Computed values

## monoclinic CaMo3O6 (Cm)
r²SCAN results
density: 5.51 g/cm³
energy above competing phases: 128 meV/atom
cohesive energy: 5.80 eV/atom

## tetragonal Ti2CN (P4/mmm)
r²SCAN results
bulk modulus: 282 GPa

## tetragonal Ag2CuSbTe4 (I-42m), (1 0 1) face
r²SCAN+rVV10 results
remark: perhaps lowered by a distortion
surface energy: 0.39 J/m²

## antiperovskite Na3HTe, temperature: 300
r²SCAN results
lattice thermal conductivity along c at 300 K by the Boltzmann equation in r2SCAN: 1.60 W/(m K)